Relaxed structures from a DFT study of interstitial Cu at the perfect screw dislocation in GaAs (F-43m)

They can include metastable forms and reference structures, such as a clean host or a free molecule. Learned potentials proposed many of the starting structures, and made any amorphous part.

The defect in the dipole's cell (As288CuGa288, charge -1), relaxed in r2SCAN:
577
Lattice="21.2493 -19.6576 2.0034 20.655 19.6576 -2.0062 0 0 16.0337" pbc="T T T"
Ga 30.104 10.248 -0.948
As 13.839 9.352 -0.77
Ga 13.837 6.899 -0.688
Ga 27.773 7.028 -0.719
As 27.775 9.476 -0.726
Ga 16.157 10.178 -0.617
Ga 23.125 10.264 -0.562
As 16.157 12.629 -0.596
Ga 25.431 13.568 -0.588
As 18.512 6.122 -0.509
As 25.464 6.192 -0.54
Ga 20.822 6.966 -0.484
As 20.813 9.42 -0.536
As 23.118 12.721 -0.512
Ga 18.465 13.473 -0.494
Ga 18.541 3.671 -0.356
As 18.445 15.924 -0.356
Ga 20.74 16.782 -0.311
Ga 16.432 0.381 -0.04
Ga 23.262 0.436 -0.035
Ga 40.755 0.391 -0.003
As 20.662 19.231 -0.039
Ga 5.791 0.489 0.112
As 25.723 -3.644 0.378
Ga 14.127 -2.952 0.389
As 5.684 2.928 0.386
Ga 28.05 -2.806 0.455
Ga 35.883 3.521 0.525
Ga 8 3.703 0.618
As 11.857 -3.876 0.701
As 8.007 6.169 0.729
As 30.41 -6.942 0.805
Ga 11.813 -6.292 0.786
As 33.471 2.785 0.875
Ga 31.286 6.961 0.945
As 10.334 9.413 0.963
As 31.283 9.421 1.006
As 9.459 -6.955 1.133
Ga 32.742 -6.168 1.091
As 32.76 -3.712 1.064
Ga 32.131 0.578 1.144
Ga 10.328 6.952 1.052
Ga 12.662 10.205 1.181
As 12.727 2.788 1.328
Ga 28.933 3.779 1.322
As 28.948 6.223 1.261
Ga 26.613 10.295 1.31
As 15.018 6.092 1.361
As 17.328 9.376 1.405
As 24.297 9.459 1.429
As 26.617 12.755 1.37
Ga 14.977 13.468 1.38
Ga 35.066 -2.868 1.476
Ga 7.045 -2.759 1.529
Ga 15.031 3.636 1.517
As 21.991 6.156 1.532
Ga 17.333 6.922 1.468
Ga 24.3 7.002 1.469
Ga 19.64 10.216 1.466
As 19.632 12.669 1.505
Ga 21.938 13.516 1.514
As 4.745 -3.631 1.582
As 26.643 2.929 1.618
As 10.717 -0.562 1.665
As 34.97 -0.416 1.728
As 19.714 2.847 1.685
Ga 22.014 3.702 1.679
As 21.907 15.968 1.664
Ga 37.273 0.345 1.94
Ga 12.95 0.374 1.921
As 17.509 -0.454 2.029
As 24.42 -0.392 2.022
Ga 2.281 0.439 2.001
Ga 19.802 0.401 1.981
Ga 26.697 0.487 1.951
As 6.964 -0.325 2.093
As 19.997 -16.818 2.305
Ga 22.296 -15.957 2.312
As 22.218 -3.689 2.292
Ga 17.577 -2.906 2.279
Ga 24.53 -2.842 2.33
As 19.924 -6.995 2.446
Ga 22.238 -6.146 2.445
As 15.275 -3.752 2.409
As 37.161 2.782 2.435
Ga 4.526 3.735 2.408
As 22.276 -13.502 2.451
Ga 17.587 -12.777 2.513
Ga 24.587 -12.662 2.518
As 24.59 -10.204 2.546
Ga 19.922 -9.457 2.499
Ga 15.281 -6.206 2.548
As 15.262 -13.636 2.63
As 17.606 -10.306 2.557
As 26.911 -6.903 2.593
As 29.255 -3.622 2.583
Ga 10.616 -2.907 2.62
Ga 26.904 -9.358 2.669
As 9.174 3.019 2.72
Ga 12.962 -9.477 2.78
As 12.969 -7.026 2.786
Ga 29.243 -6.095 2.753
Ga 32.453 3.795 2.897
As 32.434 6.22 2.945
As 33.908 -6.998 3.145
Ga 31.612 -2.972 3.06
Ga 9.08 0.615 3.068
As 11.521 6.115 3.124
Ga 30.108 10.259 3.064
Ga 8.29 -6.088 3.2
Ga 11.523 3.648 3.224
As 13.833 9.385 3.229
As 31.904 -0.543 3.302
Ga 13.84 6.925 3.317
Ga 27.779 7.018 3.302
As 27.78 9.474 3.284
As 8.318 -3.618 3.366
As 30.108 3.042 3.36
Ga 16.153 10.197 3.383
Ga 23.123 10.256 3.445
As 16.147 12.651 3.399
Ga 25.428 13.558 3.411
As 36.214 -3.737 3.489
As 18.507 6.107 3.496
As 25.465 6.194 3.472
Ga 20.817 6.956 3.524
As 20.811 9.411 3.471
As 23.118 12.711 3.493
Ga 18.459 13.483 3.51
Ga 3.549 -2.828 3.643
As 16.22 2.809 3.582
Ga 25.477 3.742 3.619
As 18.435 15.935 3.648
Ga 38.518 -2.907 3.661
As 23.18 2.887 3.706
Ga 18.532 3.654 3.651
Ga 20.733 16.79 3.698
As 38.45 -0.46 3.931
Ga 29.974 0.681 3.857
As 3.394 -0.39 3.984
As 20.975 -0.426 4.003
Ga 16.27 0.372 3.971
Ga 23.256 0.439 3.985
Ga 34.021 0.4 3.989
Ga 40.738 0.395 3.996
As 20.651 19.238 3.978
As 13.942 -0.48 4.073
As 27.832 -0.377 4.063
Ga 5.658 0.445 4.072
As 23.473 -16.77 4.292
Ga 18.805 -16.006 4.341
As 18.745 -3.728 4.296
Ga 21.047 -2.876 4.265
Ga 18.764 -6.182 4.444
As 25.715 -3.643 4.397
Ga 14.083 -2.925 4.394
As 5.707 2.913 4.395
As 18.789 -13.549 4.489
As 25.758 -13.469 4.528
Ga 21.101 -12.702 4.464
As 21.1 -10.244 4.504
Ga 23.416 -9.402 4.534
As 16.456 -7.021 4.537
As 23.413 -6.944 4.475
Ga 28.049 -2.836 4.514
Ga 35.96 3.623 4.505
Ga 16.455 -9.476 4.577
Ga 25.731 -6.103 4.56
Ga 14.133 -12.754 4.684
Ga 28.072 -12.645 4.694
As 14.143 -10.301 4.736
As 28.078 -10.192 4.696
As 11.749 -3.657 4.686
As 33.654 2.79 4.719
Ga 7.994 3.84 4.677
As 30.412 -6.945 4.822
Ga 11.761 -6.142 4.785
As 7.985 6.261 4.751
Ga 30.405 -9.402 4.915
Ga 31.258 7.007 5.001
As 10.338 9.423 4.97
As 31.274 9.454 5.035
As 9.45 -6.934 5.149
Ga 32.748 -6.186 5.126
Ga 10.332 6.966 5.056
As 32.744 -3.749 5.153
Ga 12.663 10.209 5.2
As 28.938 6.214 5.291
Ga 26.603 10.298 5.313
As 12.719 2.736 5.364
As 15.011 6.074 5.361
As 17.327 9.368 5.399
As 24.292 9.454 5.437
As 26.602 12.75 5.379
Ga 14.984 13.459 5.397
Ga 35.054 -2.922 5.497
Ga 7.065 -2.801 5.503
Ga 15.027 3.61 5.53
Ga 28.922 3.761 5.45
As 21.987 6.154 5.539
Ga 17.328 6.913 5.47
Ga 24.295 6.999 5.482
Ga 19.639 10.215 5.469
As 19.636 12.671 5.504
Ga 21.945 13.521 5.516
As 4.752 -3.647 5.58
As 26.622 2.926 5.643
Ga 9.045 0.562 5.673
As 19.711 2.847 5.691
Ga 22.012 3.701 5.689
As 21.922 15.976 5.662
As 17.508 -0.462 5.973
As 35.075 -0.497 5.958
As 6.837 -0.381 6.023
As 24.391 -0.39 6.035
Ga 2.283 0.442 6.042
Ga 19.791 0.399 5.954
Ga 37.333 0.355 6.001
Ga 26.667 0.487 6.016
Ga 12.854 0.333 6.135
As 19.994 -16.814 6.307
Ga 22.295 -15.963 6.316
As 22.211 -3.688 6.306
Ga 17.568 -2.91 6.272
Ga 24.517 -2.838 6.348
As 15.268 -3.758 6.39
As 37.179 2.796 6.425
Ga 4.524 3.732 6.389
As 22.279 -13.506 6.456
Ga 17.619 -12.74 6.522
Ga 24.59 -12.662 6.527
Ga 19.931 -9.443 6.511
As 19.926 -6.986 6.46
Ga 15.28 -6.211 6.543
Ga 22.237 -6.144 6.458
As 15.307 -13.571 6.644
As 17.619 -10.281 6.569
As 24.589 -10.206 6.553
As 26.91 -6.92 6.601
As 29.261 -3.632 6.605
Ga 26.909 -9.378 6.674
As 12.961 -7.017 6.735
As 9.167 2.875 6.652
Ga 12.959 -9.471 6.76
Ga 29.237 -6.094 6.765
Ga 10.614 -3.008 6.833
As 31.591 -0.376 6.906
Ga 32.404 3.634 6.872
As 32.447 6.111 6.906
Ga 31.583 -2.786 7.08
As 10.7 -0.583 7.088
As 11.505 6.107 7.126
Ga 30.097 10.267 7.089
As 33.912 -6.996 7.178
Ga 8.269 -6.097 7.221
Ga 11.478 3.645 7.198
As 13.839 9.351 7.226
Ga 13.836 6.898 7.317
Ga 27.756 7.049 7.3
As 27.766 9.493 7.289
As 8.276 -3.64 7.405
As 30.091 2.86 7.39
Ga 16.16 10.168 7.384
As 16.165 12.615 7.393
Ga 25.431 13.572 7.423
As 36.215 -3.75 7.514
As 18.511 6.121 7.504
As 25.456 6.191 7.483
Ga 20.82 6.965 7.532
As 20.812 9.419 7.478
Ga 23.123 10.266 7.452
As 23.119 12.722 7.502
Ga 18.468 13.472 7.514
Ga 3.566 -2.818 7.641
As 16.241 2.814 7.596
As 18.453 15.924 7.647
Ga 38.517 -2.912 7.674
As 23.169 2.887 7.72
Ga 18.539 3.669 7.658
Ga 25.473 3.735 7.652
Ga 20.747 16.783 7.698
Ga 33.685 0.311 7.934
As 38.47 -0.465 7.977
As 3.492 -0.376 7.996
As 20.921 -0.423 8.012
As 27.79 -0.386 8.043
Ga 16.435 0.38 7.973
Ga 23.208 0.437 7.99
Ga 40.741 0.398 8.02
As 20.671 19.231 7.968
As 14.193 -0.502 8.059
Ga 5.792 0.489 8.126
As 23.468 -16.766 8.303
As 18.725 -3.723 8.303
Ga 21.028 -2.873 8.273
Ga 18.818 -16.002 8.354
As 25.691 -3.666 8.406
Ga 14.128 -2.951 8.405
As 5.681 2.927 8.404
As 18.799 -13.546 8.497
As 25.759 -13.47 8.539
Ga 21.107 -12.703 8.471
As 21.103 -10.247 8.512
Ga 23.415 -9.407 8.543
As 16.44 -7.016 8.548
As 23.407 -6.954 8.483
Ga 18.751 -6.179 8.453
Ga 28 -2.813 8.484
Ga 30.023 0.509 8.474
Ga 35.957 3.602 8.491
Ga 16.443 -9.474 8.588
Ga 25.721 -6.117 8.565
Ga 7.997 3.699 8.635
Ga 14.119 -12.749 8.688
Ga 28.067 -12.628 8.737
As 14.121 -10.282 8.744
As 28.075 -10.18 8.722
As 11.858 -3.873 8.718
As 33.656 2.742 8.707
As 8.004 6.163 8.745
As 30.413 -6.944 8.83
Ga 11.813 -6.288 8.805
Ga 30.409 -9.404 8.928
Ga 31.281 6.962 8.971
As 10.334 9.399 8.979
As 31.288 9.424 9.031
Ga 32.734 -6.145 9.138
As 32.735 -3.683 9.15
Ga 10.326 6.942 9.068
As 9.457 -6.941 9.16
Ga 12.668 10.171 9.188
As 12.727 2.787 9.344
As 28.931 6.272 9.272
Ga 26.603 10.314 9.322
Ga 28.957 3.844 9.352
As 15.018 6.09 9.371
As 17.327 9.374 9.416
As 24.292 9.466 9.446
As 26.612 12.769 9.386
Ga 14.998 13.41 9.381
Ga 35.052 -2.928 9.523
Ga 7.047 -2.759 9.545
Ga 15.031 3.635 9.531
As 21.984 6.159 9.55
Ga 17.333 6.921 9.482
Ga 24.292 7.009 9.487
Ga 19.639 10.214 9.48
As 19.633 12.667 9.516
Ga 21.939 13.516 9.528
As 4.746 -3.629 9.594
As 26.666 2.908 9.636
As 10.719 -0.561 9.682
As 19.705 2.849 9.704
Ga 22.003 3.703 9.699
As 21.91 15.967 9.677
As 34.967 -0.485 9.865
Ga 12.954 0.374 9.938
As 24.342 -0.396 10.035
Ga 2.287 0.439 10.013
Ga 19.792 0.403 10.006
Ga 26.616 0.434 9.985
Ga 37.261 0.366 9.99
As 17.501 -0.454 10.05
As 6.967 -0.324 10.107
As 20.002 -16.811 10.321
Ga 22.3 -15.956 10.331
As 22.198 -3.695 10.309
Ga 17.575 -2.905 10.298
Ga 24.499 -2.839 10.348
As 15.273 -3.751 10.428
As 37.165 2.804 10.434
Ga 4.522 3.731 10.428
As 22.277 -13.501 10.468
Ga 17.617 -12.748 10.526
Ga 24.587 -12.664 10.535
Ga 19.929 -9.448 10.515
As 19.921 -6.991 10.464
Ga 22.231 -6.148 10.463
As 15.303 -13.586 10.638
As 17.616 -10.288 10.573
As 24.588 -10.207 10.562
As 26.908 -6.91 10.61
Ga 15.282 -6.205 10.566
As 29.265 -3.63 10.591
Ga 10.617 -2.905 10.638
Ga 26.902 -9.363 10.688
As 9.173 3.017 10.737
Ga 12.964 -9.473 10.8
As 12.97 -7.023 10.805
Ga 29.237 -6.093 10.77
Ga 32.489 3.648 10.842
As 32.473 6.116 10.906
Ga 29.997 0.648 10.952
As 33.925 -7.044 11.149
Ga 9.081 0.614 11.086
As 11.521 6.11 11.142
Ga 30.113 10.261 11.083
Ga 8.288 -6.079 11.224
Ga 31.617 -2.952 11.185
Ga 11.522 3.645 11.242
As 13.839 9.365 11.244
As 30.128 3.046 11.321
Ga 13.844 6.912 11.333
Ga 27.76 7.065 11.3
As 27.772 9.509 11.296
As 8.318 -3.611 11.388
Ga 16.158 10.182 11.403
As 16.156 12.632 11.419
Ga 25.425 13.559 11.433
As 36.264 -3.813 11.473
As 18.502 6.112 11.516
As 25.461 6.198 11.482
Ga 20.813 6.959 11.542
As 20.807 9.414 11.489
Ga 23.119 10.26 11.464
As 23.114 12.714 11.512
Ga 18.464 13.476 11.524
As 16.217 2.812 11.602
Ga 25.476 3.739 11.603
Ga 38.539 -2.915 11.668
Ga 3.551 -2.83 11.658
As 23.176 2.89 11.72
Ga 18.528 3.657 11.672
As 18.446 15.928 11.661
Ga 20.74 16.787 11.714
As 38.479 -0.465 11.937
As 31.74 -0.636 12.042
As 3.398 -0.391 11.997
As 20.965 -0.425 12.032
As 27.923 -0.322 11.974
Ga 33.97 0.313 12.005
Ga 16.27 0.374 11.994
Ga 23.242 0.441 12.015
Ga 40.757 0.394 12.004
As 20.664 19.236 11.989
As 13.942 -0.479 12.093
Ga 5.661 0.444 12.086
As 23.468 -16.772 12.314
As 18.742 -3.728 12.317
Ga 21.042 -2.875 12.287
Ga 18.813 -16.007 12.363
As 25.707 -3.637 12.401
Ga 14.085 -2.924 12.414
As 5.706 2.911 12.412
As 18.794 -13.547 12.507
As 25.753 -13.474 12.547
Ga 21.104 -12.702 12.483
As 21.101 -10.244 12.521
As 23.412 -6.943 12.49
Ga 18.763 -6.182 12.463
Ga 28.019 -2.768 12.453
Ga 35.962 3.604 12.517
Ga 16.456 -9.478 12.596
Ga 23.415 -9.401 12.551
As 16.455 -7.022 12.556
Ga 25.727 -6.096 12.57
Ga 14.142 -12.763 12.692
Ga 28.067 -12.655 12.711
As 28.071 -10.205 12.713
As 11.75 -3.656 12.705
As 33.675 2.728 12.728
Ga 7.993 3.836 12.695
As 14.145 -10.308 12.752
As 30.409 -6.973 12.833
Ga 11.762 -6.141 12.805
As 7.983 6.257 12.769
Ga 30.399 -9.423 12.93
Ga 31.287 6.951 12.97
As 10.337 9.413 12.989
As 31.288 9.414 13.033
Ga 32.766 -6.297 13.142
Ga 10.33 6.959 13.074
As 9.452 -6.933 13.169
As 32.819 -3.893 13.152
Ga 12.673 10.169 13.224
Ga 28.907 3.824 13.317
As 28.935 6.258 13.264
Ga 26.602 10.298 13.337
As 12.719 2.737 13.384
As 15.01 6.076 13.386
As 17.324 9.372 13.428
As 26.601 12.75 13.402
Ga 14.996 13.436 13.421
Ga 35.123 -3.024 13.466
Ga 7.062 -2.799 13.523
Ga 17.327 6.916 13.494
Ga 24.297 7 13.491
As 24.291 9.456 13.455
Ga 19.638 10.217 13.49
As 19.633 12.672 13.527
Ga 21.942 13.521 13.538
As 4.749 -3.647 13.601
As 26.636 2.937 13.622
Ga 15.027 3.613 13.552
As 21.987 6.157 13.558
Ga 9.044 0.561 13.692
As 19.712 2.849 13.71
Ga 22.013 3.703 13.701
As 21.918 15.976 13.685
As 35.156 -0.644 13.857
Ga 26.752 0.491 13.941
As 17.51 -0.46 13.999
As 6.835 -0.38 14.042
As 24.449 -0.376 14.036
Ga 37.346 0.315 14.002
Ga 19.796 0.401 13.984
Ga 2.292 0.439 14.057
Ga 12.853 0.333 14.154
As 19.984 -16.819 14.336
Ga 22.286 -15.966 14.34
As 22.221 -3.682 14.323
Ga 17.569 -2.908 14.294
As 15.269 -3.759 14.409
Ga 24.528 -2.824 14.354
Ga 4.523 3.732 14.407
As 22.273 -13.51 14.478
Ga 17.617 -12.747 14.539
Ga 24.585 -12.666 14.546
Ga 19.932 -9.443 14.528
As 19.93 -6.985 14.478
Ga 22.242 -6.139 14.473
As 37.132 2.754 14.461
As 17.619 -10.285 14.588
As 24.582 -10.212 14.57
As 26.899 -6.932 14.61
Ga 15.281 -6.213 14.562
As 29.223 -3.663 14.568
As 31.689 -0.571 14.557
As 15.307 -13.586 14.659
Ga 26.901 -9.388 14.689
As 9.168 2.875 14.67
Ga 12.962 -9.479 14.773
As 12.963 -7.023 14.752
Ga 29.222 -6.117 14.768
Ga 10.613 -3.009 14.85
Ga 32.439 3.613 14.887
As 32.46 6.093 14.913
Ga 31.568 -2.973 15.003
As 10.699 -0.583 15.105
As 11.505 6.108 15.146
As 33.934 -7.051 15.198
Ga 8.268 -6.096 15.238
Ga 11.478 3.647 15.218
As 30.062 3.019 15.267
As 8.274 -3.64 15.424
As 36.235 -3.78 15.535
As 16.243 2.816 15.617
Ga 25.478 3.738 15.626
Ga 38.527 -2.93 15.689
Ga 3.563 -2.82 15.663
Cu 33.785 -0.253 15.684
As 23.18 2.886 15.73
Ga 30.054 0.675 15.848
As 38.496 -0.483 15.977
As 3.49 -0.377 16.019
As 20.959 -0.419 16.032
As 27.871 -0.357 16.041
As 14.191 -0.502 16.078
As 23.469 -16.768 16.322
As 18.734 -3.721 16.322
Ga 21.04 -2.87 16.29
Ga 18.781 -16.022 16.387
As 18.784 -13.561 16.519
Ga 21.096 -12.71 16.492
As 21.101 -10.25 16.529
As 23.416 -6.946 16.499
Ga 18.756 -6.178 16.471
As 25.759 -13.471 16.557
Ga 16.444 -9.477 16.606
Ga 23.415 -9.404 16.561
As 16.443 -7.017 16.565
Ga 25.734 -6.104 16.576
Ga 14.124 -12.757 16.703
As 28.074 -10.18 16.737
Ga 28.067 -12.628 16.755
As 14.124 -10.289 16.761
Ga 30.408 -9.403 16.942
